At the r2SCAN on HSE06 geometries level, a v_{N}-v_{Al} pair in 2H-AlN (charge -1, spin 1/2, about Cs symmetry, nucleus: Al with 3 N at 1.84 to 1.85 Å, with the most spin, mean of 2 alike) (remark: the isotropic part lacks core polarization) shows an isotropic ²⁷Al hyperfine coupling a of 124 MHz and an axial ²⁷Al hyperfine coupling b (A∥ = a + 2b) of 16.3 MHz.
According to r2SCAN on HSE06 geometries, C_{O} in alpha-Al₂O₃ (charge +1, spin 1/2, about C1 symmetry, nucleus: Al with 5 O at 1.85 to 2.00 Å and 1 C at 2.06 Å, 2.06 Å from the atom with the most spin) (remark: this charge is never the stable one; the isotropic part lacks core polarization) has an isotropic ²⁷Al hyperfine coupling a of 43.7 MHz and an axial ²⁷Al hyperfine coupling b (A∥ = a + 2b) of 7.15 MHz.
According to r2SCAN on HSE06 geometries, a Nᵢ-Al_{Ga} pair in hexagonal GaN (charge 0, spin 1/2, about C1 symmetry, nucleus: Al with 5 N at 1.85 to 2.15 Å, part of the defect, 1.85 Å from the atom with the most spin) (remark: the isotropic part lacks core polarization) has an isotropic ²⁷Al hyperfine coupling a of -9.01 MHz and an axial ²⁷Al hyperfine coupling b (A∥ = a + 2b) of 2.12 MHz.